DFT results

## amorphous Na2Si2O5, reaction Na-O + NH3 → Na-NH2 + H-O of one molecule with one Na-O bond, at one 2.28 Å bond picked as typical, with the attacked Na bonded to 5 O, and the leaving O to 1 Si and 3 Na at angles of 86°, 99° and 134° to the bond
PBE0-D3(BJ) on r2SCAN+rVV10 geometries results
remark: the same calculation in r2SCAN+rVV10 missed its lab check on reaction energies; a learned potential made the glass; other bonds change too; the search is unsure in glasses with a metal; includes a lasting rearrangement of the glass
reaction energy (from the free gas and the empty glass, negative if favourable): 1.51 eV

## hexagonal lanthanum oxide, nickel incorporated on the lanthanum sublattice (NiLa), charge 0, spin 3/2, about C3v symmetry, nucleus: Ni with 4 O at 1.86 to 1.94 Å, part of the defect and with the most spin
PBEsol on HSE06 geometries results
remark: not checked against measurements
quadrupole coupling eQVzz/h of ⁶¹Ni: -34.1 MHz

## gaseous Hf(N(CH3)2)3(OOH)
ωB97X-D3(BJ) results
dipole moment: 1.88 D

## GeO2/Ge(001) stack, O atom (bonded to 2 Ge at 1.72 to 1.73 Å with an angle of 158°; 3.6 Å from the defect's centre; 2.9 Å into the amorphous GeO2 from the interface) at a Ge dangling bond (backed by two Ge and one O) with added F (charge 0; 0.1 Å into the Ge from the interface) in a stack
PBEsol ΔSCF on HSE06 geometries results
remark: atoms' shifts narrowly missed their lab check; one small model of the interface
core-level O 1s binding-energy shift (relative to the mean line inside the amorphous GeO2 without the defect): -0.17 eV
initial-state part of the O 1s shift (relative to the mean line inside the amorphous GeO2 without the defect): -0.21 eV
final-state (screening) part of the O 1s shift (relative to the mean line inside the amorphous GeO2 without the defect): 0.04 eV

## cluster of 4 antimony atoms on a silanized, (101)-oriented α-cristobalite SiO2 substrate with 2.4 trimethylsilyloxy and 2.4 OH groups per square nanometre, most stable configuration found, no reaction with the surface
HSE06+D3(BJ)//r2SCAN+rVV10 results
remark: the same calculation in r2SCAN+rVV10 missed its lab check; may include a change of the surface itself; includes a change of depth between the clusters
energy to split into adsorbed clusters of 2 and 2 atoms: 3.14 eV

## a-In–Ga–Zn–O with cation ratio In:Ga:Zn = 3:2:1, In atom (bonded to 5 O at 2.02 to 2.38 Å), defect-free, melt-quenched sample 7
LAK on r2SCAN geometries results
remark: such values missed their lab check, which had only other elements; a learned potential made the glass
quadrupole coupling C_Q of ¹¹⁵In: 212 MHz

## rutile TiO2 (P42/mnm), Pd on Ti's site, charge +1, spin 1/2, about C1 symmetry, nucleus: O with 3 Ti at 1.92 to 2.03 Å, 2.74 Å from the atom with the most spin, mean of 2 alike
HSE06 results
remark: a lower, rearranged state exists
principal ¹⁷O hyperfine value (smallest in size): -0.66 MHz
principal ¹⁷O hyperfine value (middle in size): -0.93 MHz
principal ¹⁷O hyperfine value (largest in size): -15.8 MHz
core-polarization part of the isotropic ¹⁷O hyperfine coupling: 4.09 MHz

## cubic indium oxide, titanium–nitrogen defect pair (TiIn–NO), charge +3, spin 1/2, on the In site with 6 O at a mean 2.19 Å, about C1 symmetry, nucleus: In with 5 O at 2.10 to 2.16 Å, 3.53 Å from the atom with the most spin
HSE06 results
quadrupole coupling eQVzz/h of ¹¹⁵In: 240 MHz
field-gradient asymmetry η: 0.26
net spin on the atom (in its Voronoi cell): 0.004 electrons
net p spin on the atom (in its PAW sphere): 0.001 electrons
net d spin on the atom (in its PAW sphere): 0.001 electrons